Computed values

We ran RPBE on rescaled r2SCAN geometries on one Cl atom captured by the Nb monovacancy in NbC (space group Fm-3m) (remark: not checked against measurements; the small cell strains the interstitial, raising its energy) and found that its log10 of the vacancies per host atom needed to trap half of the Cl (100 °C) is -68.2, its log10 of the vacancies per host atom needed to trap half of the Cl (400 °C) is -37.9 and its log10 of the vacancies per host atom needed to trap half of the Cl (800 °C) is -23.8.
When an O atom (bonded to 3 Ga; 2.46 Å from the defect) at an O vacancy (charge +2; the missing O was bonded to 3 Ga; nearest metals Ga at 1.9 Å, Ga at 2.2 Å, Ga at 2.6 Å, In at 2.8 Å and Ga at 3.1 Å) in amorphous oxide of In and Ga in the atomic ratio 1:2 is calculated with LAK on r2SCAN geometries (remark: such values missed their lab check; a learned potential made the glass; includes a lasting rearrangement of the glass), the quadrupole coupling C_Q of ¹⁷O is 5.93 MHz.
When the intermediate in the aqueous cleavage of the Si-O bond of Si(CH3)2-O in the ring Si(CH3)2O(SiH2O)3 (a cluster model of a low-k organosilicate) by acid hydrolysis with H3O⁺ (3 further explicit waters, etchant at 1 mol/L, associative path; at this point: adduct) is calculated with ωB97M-V/SMD//B3LYP-D4 (remark: a structure keeps a stray imaginary mode), the Si-O Wiberg bond order (bond to the leaving group) is 0.28, the intrinsic atomic orbital charge on the central Si is 1.64 e and the intrinsic atomic orbital charge on the leaving O is -0.85 e.
When N on O's site next to Sn on Hf's site in monoclinic HfO2 (space group P21/c) (charge 0, spin 1/2, on the O site with 3 Hf at a mean 2.08 Å, about C1 symmetry, nucleus: Sn with 5 O at 2.03 to 2.15 Å and 1 N at 2.06 Å, part of the defect, 2.06 Å from the atom with the most spin) is calculated with DD-PBE0 on HSE06 geometries (remark: this charge is never the stable one), the net spin on the atom (in its Voronoi cell) is -0.003 electrons.
When gaseous NiF2 (name: nickel difluoride) is calculated with G0W0@ωB97X-D3(BJ)//ωB97X-D3(BJ) (remark: not checked against measurements), the binding energy of occupied level 7 (counted from the highest, with levels of like energy grouped) is 15.1 eV, the binding energy of occupied level 8 (counted from the highest, with levels of like energy grouped) is 15.4 eV, the binding energy of occupied level 9 (counted from the highest, with levels of like energy grouped) is 15.5 eV, the binding energy of occupied level 10 (counted from the highest, with levels of like energy grouped) is 17.4 eV, the binding energy of occupied level 11 (counted from the highest, with levels of like energy grouped) is 17.4 eV and the binding energy of occupied level 12 (counted from the highest, with levels of like energy grouped) is 18.0 eV.
When a primary knock-on nitrogen atom in Si2N2O (sinoite structure, axes c < b < a, bonded to 3 Si, 200-atom cell at 0 K, kicked about 3° off [001], 63° from pointing at a bonded neighbour, on a line that passes 0.2 Å from the N atom 4.8 Å ahead, one trajectory after a recoil of 61.6 eV) is calculated with PBEsol on r2SCAN geometries (remark: not checked against measurements), the potential energy over the perfect crystal's (at the trajectory's highest frame) is 43.33 eV.
When the band of the N-H stretch of weakly hydrogen-bonded NH bonded to two Si (one mode per cell) at the reacting site after the step N-H* + Hf(NMe2)4 → N-Hf(NMe2)3* + HNMe2 on Si3N4 (amorphous, surface NH2: 4.3 nm⁻², surface NH: 4.3 nm⁻²) (1.2 nm² cell) is calculated with r2SCAN+rVV10 (remark: such values missed their lab check in r2SCAN+rVV10; one small patch, and a learned potential made the glass; the product may have lower forms; rough for a hydrogen-bonded group), the anharmonic wavenumber (Morse estimate) is 3435 cm-1.
When an In atom (bonded to 5 O; 3.00 Å from the defect) at an O vacancy (charge +2; the missing O was bonded to 1 In, 1 Ga and 1 Zn; nearest metals Zn at 2.3 Å, In at 2.4 Å, Ga at 2.6 Å, In at 3.0 Å and In at 3.2 Å) in amorphous In-Ga-Zn oxide (In:Ga:Zn = 2:3:1) is calculated with LAK on r2SCAN geometries (remark: such values missed their lab check, which had only other elements; a learned potential made the glass; includes a lasting rearrangement of the glass; the sign means little, as η is near 1), the quadrupole coupling C_Q of ¹¹⁵In is 117 MHz.
We ran r2SCAN+rVV10//rev-vdW-DF2 on the reaction Zr(CH3O)(CH3)* → Zr(CH3O)* + CH3* on Al-terminated D0₂₃-ZrAl3(110) (remark: this method puts whole depositions too far uphill) and found that its reaction energy (each species adsorbed separately) is 0.39 eV.
When the band of the bend of OH bonded to three Ti (2 modes per cell) at the reacting site before the step O-H* + SiMe3(NMe2) → O-SiMe3* + HNMe2 on TiN(111) terminated by a full O layer in the next N positions, with H bound to one O in three (0.9 nm² cell) is calculated with r2SCAN+rVV10 (remark: not checked against measurements; an idealized termination), the infrared intensity (per cell, field normal to the surface) is 0.0 km/mol.
When the reaction O-H* + O-GaCl2* → (O)2GaCl* + HCl (later ligand exchange; following O-H* + GaCl3 → O-GaCl2* + HCl; the grafted Ga is bonded to one O and two OH of the surface) on hydroxylated beta-Ga2O3 (010) surface with 5.8 terminal and 5.8 bridging OH groups per square nanometre (1.37 nm² cell) is calculated with RPBE//r2SCAN+rVV10 (remark: not checked against measurements), the reaction energy (to the separated products) is 0.99 eV, the reaction energy (to the separated products, at the best site found) is 0.97 eV, the reaction energy (to the adsorbed products, before desorption) is 1.10 eV and the desorption energy of the gaseous product is -0.11 eV.
When an O atom (of a hydroxyl; neighbours Ga at 2.02 Å (which has 5 O), In at 2.17 Å (6 O), In at 2.21 Å (6 O); H at 0.994 Å; 0.99 Å from the defect) at interstitial H (charge +1; as a hydroxyl; nearest metals Ga at 2.4 Å, Ga at 2.6 Å, Ga at 2.6 Å, In at 2.6 Å and In at 2.9 Å) in amorphous oxide with a metal composition of In:Ga:Zn = 3:2:1 is calculated with DFT-r2SCAN (remark: such values missed their lab check; a learned potential made the glass), the quadrupole coupling C_Q of ¹⁷O is -4.59 MHz and the field-gradient asymmetry η is 0.58.
We ran RPBE on r2SCAN geometries on vacancy-assisted vanadium migration in TiAl3 (space group I4/mmm) (starting from V on Al's site and a vacancy of Al, whose lowest pair has V moved to Ti's site, rich limits set by the pure elements or spontaneous vacancies, ignoring other compounds) (remark: the same calculation in r2SCAN missed its lab check; a lower, disordered structure isn't counted; an upper bound; diffusion in real samples may be far faster) and found that its activation energy of diffusion with equilibrium vacancies (Ti-rich) is 2.73 eV and its activation energy of diffusion with equilibrium vacancies (Al-rich) is 3.24 eV.
We ran optB88-vdW on rev-vdW-DF2 geometries on an ordered monolayer of the thiol C4H10S (R-SH → RS* + ½ H2, R = butyl) on bare Ti(0001) (3.85 molecules per nm², 2 per cell) (remark: not checked against measurements; r2SCAN+rVV10's magnetism here may be an artefact; noisy by about 0.05 eV) and found that its work function of the uncoated surface is 4.58 eV.
When the oxidation of Si(OH)2F-CH3 (a cluster model of low-k organosilicate glass, OSG) at the Si-C bond by H2O2 in the presence of F⁻ in water (3 further explicit waters, etchant at 1 mol/L, its parts already together, multistep oxidation) is calculated with PBE0-D3(BJ)/SMD//B3LYP-D4 (remark: this method missed its lab check; the change with temperature is unreliable), the log10 of the Eyring rate per bond in s⁻¹ (80 °C, 1 mol/L of preassociated etchant) is -7.4.
When the Rh/TaN/Rh via interface, fcc Rh(111) on both sides, with 7 atomic planes of N-terminated rock-salt TaN(111) (listed from the bottom up, matched at 4:3:4 surface cells, strained by up to 0.1%, each crystal's close-packed rows turned from the last one's by 30° then 30°, the two leads aligned) is calculated with RPBE (remark: the same calculation in r2SCAN missed its lab check; an idealized interface; a layer is distorted or partly rebuilt; counted to the lower form of the bare face), the work of adhesion (between the lower Rh and the TaN) is 1.36 J/m² and the work of adhesion (between the TaN and the upper Rh) is 1.36 J/m².
We ran r2SCAN+rVV10 on a loss peak (mostly the O-H stretch of weakly hydrogen-bonded OH bonded to Si) in the infrared difference spectrum (after less before, reacting groups only, field normal to the surface, 20 cm-1 line width) of the step O-H* + (O)2MoCl3* → (O)3MoCl2* + HCl (earlier: MoCl5 binds at O-H and loses Cl as HCl, then the grafted group loses Cl as HCl to another O-H) on amorphous SiO2 with 4.1 OH per nm² (1.5 nm² cell) (remark: not checked against measurements; one small patch, and a learned potential made the glass; noisy force constants; the product may have lower forms) and found that its infrared intensity lost (per cell, as that of one line of the same height) is 54 km/mol.
When an O atom (bonded to 2 Ga and 1 Zn; 3.39 Å from the defect) at an O vacancy (charge +2; the missing O was bonded to 1 In, 1 Ga and 2 Zn; nearest metals Ga at 2.5 Å, In at 2.6 Å, Zn at 2.6 Å, Zn at 3.4 Å and Ga at 3.5 Å) in amorphous In-Ga-Zn oxide (In:Ga:Zn = 1:2:1) is calculated with HSE06 on r2SCAN geometries (remark: such values missed their lab check; a learned potential made the glass), the quadrupole coupling C_Q of ¹⁷O is 6.12 MHz.
We ran r2SCAN with a full core hole on an O atom (neighbours Zn at 2.06 Å (which has 3 O), In at 2.12 Å (5 O), In at 2.17 Å (5 O), In at 2.33 Å (6 O); 2.72 Å from the defect) at an O vacancy (charge 0; the missing O was bonded to 1 In and 3 Zn; nearest metals Zn at 1.6 Å, Zn at 1.8 Å, Zn at 1.8 Å, In at 2.6 Å and Zn at 3.1 Å) in amorphous oxide of In and Zn in the atomic ratio 1:3 (1 eV broadening, energy scale calibrated to ZnO's measured peak) (remark: not checked against measurements; a learned potential made the glass) and found that its peak cross-section of the O K-edge absorption (1st of 3 peaks) is 1.17 Mb, its peak cross-section of the O K-edge absorption (2nd of 3 peaks) is 0.54 Mb and its peak cross-section of the O K-edge absorption (3rd of 3 peaks) is 0.66 Mb.
We ran PW6B95-D3(BJ)//ωB97X-D3(BJ) on the exchange reaction AlF3(g) + GeH4(g) → AlHF2(g) + GeH3F(g) (remark: not checked against measurements) and found that its reaction enthalpy at 298 K is 108.7 kJ/mol.
We ran RPBE ΔSCF on r2SCAN+rVV10 geometries on a Cl atom (in ClSi; bonded to Si) of reacted Si2Cl6 (split into ClSi (on Ta), 5 × Cl (on Ta) and Si (on Ta)) on pristine Ta(110) (coverage 0.81 per nm²) (remark: not checked against measurements; other products may be lower) and found that its core-level Cl 2p3/2 binding-energy shift (relative to Cl bonded to Si in gaseous Si2Cl6, after adding the adsorbate-free surface's work function) is -2.88 eV.
When wurtzite CdSe (P63mc) with Ga on 6.25% of the Cd sites (1.1×10²¹ cm⁻³) (periodic array of neutral dopants, at the undoped r2SCAN+rVV10 lattice, no spin-orbit coupling) is calculated with DFT-r2SCAN (remark: the same calculation in HSE06 missed its lab check), the computed change in the band gap on doping (between the host-like band edges) is -0.229 eV.
When an O atom (neighbours In at 2.05 Å (which has 4 O), In at 2.19 Å (5 O), In at 2.22 Å (6 O)) in amorphous oxide of In and Ga in the atomic ratio 1:1 (defect-free, quenched sample 6, 1 eV broadening, energy scale calibrated to ZnO's measured peak) is calculated with r2SCAN with half a core hole (remark: not checked against measurements; a learned potential made the glass), the peak cross-section of the O K-edge absorption (1st of 4 peaks) is 0.95 Mb, the peak cross-section of the O K-edge absorption (2nd of 4 peaks) is 0.91 Mb, the peak cross-section of the O K-edge absorption (3rd of 4 peaks) is 1.03 Mb and the peak cross-section of the O K-edge absorption (4th of 4 peaks) is 0.44 Mb.
We ran transition-state theory with Eckart tunneling on ωB97M-V//ωB97X-D3(BJ) on the homogeneous gas-phase protolytic reaction between MoO(OH)2Cl2 and H2O producing MoO(OH)3Cl and HCl (remark: this method missed its lab check on rates) and found that its log10 of the rate constant in cm³ molecule⁻¹ s⁻¹ (100 °C, high-pressure limit) is -14.9, its log10 of the rate constant in cm³ molecule⁻¹ s⁻¹ (200 °C, high-pressure limit) is -14.7, its log10 of the rate constant in cm³ molecule⁻¹ s⁻¹ (300 °C, high-pressure limit) is -14.5 and its log10 of the rate constant in cm³ molecule⁻¹ s⁻¹ (400 °C, high-pressure limit) is -14.3.
We ran LAK ΔSCF on r2SCAN geometries on a metal with a share of the trapped electrons at interstitial H (charge -1; with two electrons trapped on metals) in amorphous In-Ga oxide (In:Ga = 2:1) (remark: not checked against measurements; a learned potential made the glass; most sites may ionize in a larger cell; some sites aren't minima in HSE06; most sites include a lasting rearrangement of the glass; most sites are probably less stable than at charge +1) and found that its scatter (1σ) of the core-level Ga 2p binding-energy shift (over 10 sites where that is Ga) is 0.21 eV.
We ran HSE06-D3(BJ)//r2SCAN+rVV10 on the reaction MgI* + F* + HI(g) → MgI2* + HF(g) at a top Mg atom (originally bonded to 5 F) on MgF2(110) (1.58 nm² cell) (remark: not checked against measurements; a state may be metastable) and found that its reaction energy of the ligand's uptake is 0.94 eV.
We ran PBEsol on r2SCAN+rVV10 geometries on Ruddlesden-Popper Sr5Ti4O13 with 1 Sr replaced by Ca per 2 formula units (stress-free, space group P1, the ideal Ruddlesden-Popper cell's axes a ≤ b) (remark: this method missed its lab check) and found that its optical permittivity along a is 5.87, its optical permittivity along b is 5.86 and its optical permittivity along c is 5.67.
We ran LAK on r2SCAN geometries on GaSb (F-43m) with 6.25% of the Ga atoms replaced by Zn (1.1×10²¹ cm⁻³) (periodic array of neutral dopants, at the undoped r2SCAN+rVV10 lattice, no spin-orbit coupling) (remark: not checked against measurements) and found that its Fermi level below the valence band edge (undoped host with as many holes in rigid bands) is 0.388 eV and its density of states at the Fermi level (undoped host with as many holes in rigid bands) is 4.7e+21 per eV per cm³.
We ran DFT-PBEsol on C on the B site neighboring C on the B site (C_B–C_B) in h-BN (space group P6_3/mmc) (at the measured lattice, charge +1, C2v symmetry, atom: the other of the defect's two C, with 3 N as neighbours) and found that its single-atom (Einstein) wavenumber (stiffest axis, with all other atoms held) is 1171 cm-1.
When a Ga atom (with a share of the trapped electrons; neighbours O at 1.87, 1.91 and 1.95 Å; nearest metal In at 2.63 Å; 1.64 Å from the defect) at an O vacancy with one H 4.0 Å away (charge -1; as H on metal; the missing O was bonded to 2 In and 2 Zn; the metals nearest to the vacant site are Ga at 1.6 Å, In at 1.6 Å, Zn at 2.1 Å, Ga at 3.2 Å and Zn at 3.4 Å) in amorphous oxide with a metal composition of In:Ga:Zn = 3:1:1 is calculated with LAK ΔSCF on r2SCAN geometries (remark: not checked against measurements; a learned potential made the glass; it may ionize in a larger cell; metals trap two of the electrons, and in HSE06 such forms are almost never as stable as charge +1; without the cell's charged background, about 0.2 eV higher per unit of positive charge), the core-level Ga 2p binding-energy shift (relative to its element's mean in the defect-free film) is -0.44 eV.
When *RhCl(CO)2 + *B → *Rh(CO)2 + *BCl on Rh(100) is calculated with harmonic transition-state theory on rev-vdW-DF2 (remark: this method missed its lab check on barriers), the log10 of the forward rate constant in s⁻¹ (200 °C, per site at unit coverages) is 5.2, the log10 of the forward rate constant in s⁻¹ (300 °C, per site at unit coverages) is 6.5, the log10 of the forward rate constant in s⁻¹ (400 °C, per site at unit coverages) is 7.4 and the log10 of the backward rate constant in s⁻¹ (300 °C, per site at unit coverages) is 8.0.
When As on N's site next to Li on Ga's site in wurtzite GaN (space group P63mc) (charge -1, spin 1/2, about C3v symmetry, nucleus: As with 3 Ga at 2.30 Å and 1 Li at 2.39 Å, part of the defect and with the most spin) is calculated with r2SCAN on HSE06 geometries (remark: the isotropic part lacks core polarization; in a test radical the isotropic part was over 25% off the all-electron value), the isotropic ⁷⁵As hyperfine coupling a is 590 MHz and the axial ⁷⁵As hyperfine coupling b (A∥ = a + 2b) is 171 MHz.